Calculated properties

formula, symmetry, system, functional, remark, result
alpha-quartz silicon(IV) oxide, -, "F substituting for O adjacent to a vacancy on the O sublattice, net spin 1 μB at charge 0 and 0 μB at charge -1, in a metastable form at charge 0", DFT (r2SCAN), it has rearranged away from the named sites; such energies were too low in their lab check, "vertical photoionization energy for electron emission from charge state -1 5.36 eV; vertical transition energy for radiative hole capture, initial charge state -1 1.25 eV"
"hydroxylated hexagonal La2O3(0001), with 10.0 OH per nm²", -, "band of the O-H stretch of weakly hydrogen-bonded OH bonded to three La (the higher in wavenumber of 2 such; one mode per cell) at the reacting site before the step O-H* + O-HfCl3* → (O)2HfCl2* + HCl (earlier: HfCl4 binds at O-H and loses Cl as HCl), 1.2 nm² cell", r2SCAN+rVV10, one of several forms of this termination, average length of the stretching bonds 0.964 Å; longitudinal Cartesian force constant between the bonded atoms 48.5 eV/Å²; hydrogen-to-chlorine distance in the hydrogen bond 2.48 Å
"Cd-substituted GaAlAs2 (P-4m2, 6.25% of Al atoms replaced, dopant density 6.8×10²⁰ cm⁻³)", -, "ordered alloy, periodic array of neutral dopants, at the undoped r2SCAN lattice, no spin-orbit coupling", TASK on r2SCAN geometries, not checked against measurements, hole–dopant scattering potential (rms matrix element × cell volume) for states 0.55 Å⁻¹ apart and 0.21 eV from the band edge 6 eV Å³
gas-phase reaction WCl5 + HBr → WBrCl4 + HCl, -, -, transition-state theory with Eckart tunneling on CCSD(T)//ωB97X-D3(BJ), "the same calculation in ωB97M-V missed its lab check on rates; strong spin-orbit coupling is left out; its basis overbinds saddles with such heavy atoms, so the barrier is probably too low", decadic logarithm of the reaction rate constant in cm³ per molecule per second at 100 °C in the high-pressure limit -14.8; decadic logarithm of the reaction rate constant in cm³ per molecule per second at 200 °C in the high-pressure limit -14.4; decadic logarithm of the reaction rate constant in cm³ per molecule per second at 300 °C in the high-pressure limit -14.1; decadic logarithm of the reaction rate constant in cm³ per molecule per second at 400 °C in the high-pressure limit -13.9
4H-carborundum, -, "Mg substituting for Si adjacent to Si on the C site, 4H polytype, charge +1, spin 1/2, on the hexagonal site of Si and the quasi-cubic site of C, about Cs symmetry, nucleus: Si with 3 Si at 2.30 to 2.47 Å, 2 C at 2.31 to 2.33 Å and 1 Mg at 2.46 Å, part of the defect and with the most spin", r2SCAN on HSE06 geometries, this charge is never the stable one; the isotropic part lacks core polarization, isotropic hyperfine constant a(²⁹Si) 30.9 MHz; b(²⁹Si) (A∥ = a + 2b) -22.0 MHz
otherwise hydrogen-saturated 2×1 silicon (001) surface, -, "band of the antisymmetric Si-H stretch of SiH3 bonded to Si (mixed with the antisymmetric Si-H stretch of SiH3 bonded to C; one mode per cell) at the reacting site after the step Si2H6(g) → SiH3* + SiH3* (at the two atoms of one dimer (bare Si and bare C)), 2.4 nm² cell", rev-vdW-DF2, the product may have lower forms, average length of the stretching bonds 1.496 Å
amorphous InGaZnO4 surface with OH at an areal density of 6.9 nm⁻², -, "C atom (bonded to 3 H and C; one of 2 alike) of intact adsorbed ZnEt2, coverage 0.43 per nm²", HSE06 ΔSCF on r2SCAN+rVV10 geometries, "its lab check passed, but had no case like this; one small patch, and a learned potential made the glass; the surface is metastable, as it has a lower form", "C 1s BE (vs. E_vac of the adsorbate-free surface, one-point calibration to experiment) 289.14 eV"
amorphous In-Ga-Zn oxide (In:Ga:Zn = 3:2:1), -, "Ga atom (bonded to 5 O; to 4 O without the defect; 3.93 Å from the defect) at an O vacancy holding two H (charge 0; as two H on metals; the missing O was bonded to 3 In and 1 Ga; nearest metals In at 2.1 Å, Ga at 2.2 Å, In at 2.4 Å, In at 2.4 Å and Ga at 3.7 Å)", HSE06 on r2SCAN geometries, such values missed their lab check; a learned potential made the glass, C_Q(⁷¹Ga) -8.3 MHz
Br/Ge(100)-(2×1) with Br-Ge-Ge-Br dimers, -, "etch step (*Ge)2(*GeBr)GeBr + F2(g) → (*Ge)2GeBrF + *GeBrF (F2 breaking the Ge-Ge dimer bond), 1.28 nm² cell", r2SCAN+rVV10, "its k-points omit Γ, so the gap may be too wide", "highest occupied orbital energy of the initial slab on the absolute vacuum scale -6.04 eV; energy of the lowest unoccupied state of the initial slab, referenced to vacuum -4.78 eV; position of the slab's highest occupied electronic level after the step and loss of any gaseous product (vacuum level set to zero) -6.09 eV; E_LUMO of the reacted slab (E_vac = 0, any gas product removed) -4.84 eV"
decomposition of chemisorbed or physisorbed CH3CH(CH3)NCCH3 to surface-bound CH3CH(CH2)NCCH3 and H on Co/Si-terminated CoSi2(110), -, -, rev-vdW-DF2, not checked against measurements, "reaction energy relative to isolated adsorbed species, without coadsorbate interactions 0.25 eV"
"OH-terminated m-HfO2(-111) (terminal OH: 2.3 nm⁻², bridging OH: 2.3 nm⁻²)", -, "C atom (in C7H12NOZr; bonded to H, 2 C and Zr; one of 5 alike) of the adsorbed product of the step O-Zr(C5H5)(NMe2)2* + H2O → O-Zr(C5H5)(NMe2)(OH)* + HNMe2 (earlier: ZrCp(NMe2)3 binds at O-H and loses NMe2 as HNMe2), coverage 0.76 per nm²", r2SCAN ΔSCF on r2SCAN+rVV10 geometries, "its lab check passed, but had no case like this; the product may have lower forms", "C 1s BE (vs. E_vac of the adsorbate-free surface, one-point calibration to experiment) 289.88 eV"
rutile titanium(IV) oxide, "P4_2/mnm, No. 136", "Mg substituting for Ti adjacent to a vacancy on the O sublattice, charge -1, spin 1/2, about C1 symmetry, nucleus: O with 2 Ti at 1.83 to 1.97 Å and 1 Mg at 1.97 Å, 1.97 Å from the atom with the most spin", DD-PBE0 on HSE06 geometries, "the sign means little, as η is near 1", ¹⁷O CQ -1.93 MHz
reaction Mo(C6H6)2* → Mo(cyclo[CCHCHCHCHCH])(C6H6)* + H* on Si-terminated tetragonal MoSi2(112) precovered with 4.8 H per nm², -, 1.65 nm² cell, harmonic transition-state theory on RPBE//rev-vdW-DF2, "the surface itself rearranges; any barrier to entering the layer is left out; may be too fast, as any rise to the separated fragments isn't counted", "log10 of the probability of reaction per impinging gas molecule at 300 °C, provided the layer does not block it -19.8"
(100)-oriented Si0.5Ge0.5 in the 2×1 dimer reconstruction with one chemisorbed Cl at every dimer atom, -, "surface Cl atom (bonded to Al of the adsorbate; 2.2 Å above the adsorbate-free surface's top heavy atom) beside reacted AlEt3 (split into C4H10AlCl (with Cl from the slab, with no bond to the surface) and C2H5 (on Si)), coverage 0.82 per nm²", r2SCAN ΔSCF on r2SCAN+rVV10 geometries, "its lab check passed, but had no case like this; one random arrangement of the alloy; other products may be lower", "Cl 2p3/2 BE (vs. E_vac of the adsorbate-free surface, one-point calibration to experiment) 203.63 eV"
Mo at the Σ11 (113)[1-10] STGB in fcc Rh, -, "substituting for Rh, 2.78 solute atoms per nm²", DFT (r2SCAN), the solute's site lies off the boundary plane, "closest Mo-Rh approach 2.50 Å; Bader-analysis charge state of the molybdenum solute (negative = electrons gained) 1.09 e; GB expansion along the plane normal, referenced to the clean GB 0.02 Å"
bare Al(111), -, "ordered monolayer of the carboxylic acid C12H24O2 (R-COOH → RCOO* + ½ H2, R = undecyl), 3.63 molecules per nm², 1 per cell", rev-vdW-DF2, this kind of calculation missed its lab check; such tilts were far too large, tail-group tilt (from surface normal) 49 deg
gas-phase dissociative electron attachment e⁻ + Mg(NH2)(NHtBu) → Mg(NHtBu) + NH2⁻, -, -, CCSD(T)//ωB97X-D3(BJ), not checked against measurements, thermochemical threshold at 0 K 2.92 eV
carbon, "Fd-3m, No. 227", "C self-interstitial adjacent to H at an interstitial site, net spin 1 μB at charge 0 and 0 μB at charge -1", DD-r2SCAN, -, offset ΔQ of the potential energy curve minima for charge states 0 and -1 0.25 amu^½ Å; maximum atomic displacement between charge states 0 and -1 0.02 Å
Sc at the Σ7 (321)[-111] symmetric tilt grain boundary in bcc Mo, -, "substituting for Mo, 5.38 solute atoms per nm²", r2SCAN + Landauer transport, this method missed its lab check on pure metals' clean boundaries; the solute changed the boundary's structure; may not be converged, change in specific resistance relative to the clean grain boundary 0.169 fΩ m²; resistance-area product 0.936 fΩ m²; mean reflection coefficient for electrons 52.7 %; area-normalized Landauer conductance 0.5634 ×10¹⁵ S/m²
hafnium zirconate, "Pc, No. 7", "Ta substituting for Hf, polar orthorhombic phase, Hf and Zr in alternate (001) planes, charge -2, spin 1/2, about C1 symmetry, nucleus: Hf with 7 O at 2.06 to 2.44 Å, 3.13 Å from the atom with the most spin", r2SCAN on HSE06 geometries, this charge is never the stable one, local spin population from Voronoi analysis 0.086 electrons
alpha-Al2O3, R-3c, "Pd on Al's site, charge -2, spin 1/2, about C1 symmetry, nucleus: O with 3 Al at 1.77 to 1.88 Å and 1 Pd at 2.43 Å, 2.43 Å from the atom with the most spin", r2SCAN on HSE06 geometries, -, ¹⁷O CQ 3.10 MHz; local spin population from Voronoi analysis 0.008 electrons
N on O's site near the interface of amorphous HfO2 on amorphous SiO2, -, "1.3 Å into the amorphous HfO2 from interface 1, at a site bonded to 3 Hf", DFT (r2SCAN), one site in one model; includes a wider rearrangement of the stack; not converged with the cell's size; the same calculation in HSE06 missed its lab check, effective correlation energy U for defect charge q = +1 -0.58 eV; effective correlation energy U for defect charge q = 0 0.08 eV
"clean (010)-oriented NiSi surface (Pnma convention, b shorter than a and c)", -, "surface Si atom (bonded to 4 Ni, and to Cl and Nb of the adsorbate; 0.2 Å above the adsorbate-free surface's top heavy atom) beside reacted NbCl5 (split into Cl3Nb (on Ni and Si), Cl (on Si) and Cl (on Ni and Si)), coverage 0.89 per nm²", PBEsol ΔSCF on r2SCAN+rVV10 geometries, "its lab check passed, but had no case like this; the thin slab distorts; the surface is metastable, as it has a lower form; other products may be lower", "Si 2p3/2 BE (vs. EF, one-point calibration to experiment) 99.70 eV; EB(Si 2p3/2) − EB(substrate Si 2p3/2) -0.06 eV"
amorphous In-Ga-Zn oxide (In:Ga:Zn = 4:2:3), -, "O atom (bonded to 1 Ga and 3 Zn; 2.64 Å from the defect) at an O vacancy with one H 3.7 Å away (charge -1; as H on metal; the missing O was bonded to 1 In, 1 Ga and 2 Zn; the metals nearest to the vacant site are Zn at 1.6 Å, In at 2.0 Å, In at 2.2 Å, Zn at 2.3 Å and Ga at 3.0 Å)", HSE06 on r2SCAN geometries, "such values missed their lab check; a learned potential made the glass; it may ionize in a larger cell; metals trap two of the electrons, and in HSE06 such forms are almost never as stable as charge +1", C_Q(¹⁷O) 3.95 MHz